First-principles data

Q: What does r²SCAN give for Mn₄AsTe₂ [I4/mmm]?
A: The calculated density is 5.28 g cm⁻³, the formation energy with respect to competing phases is 56 meV atom⁻¹, the crystal binding energy relative to isolated atoms is 3.35 eV/atom and the electronic DOS g(E_F) is 0.36 per eV per atom.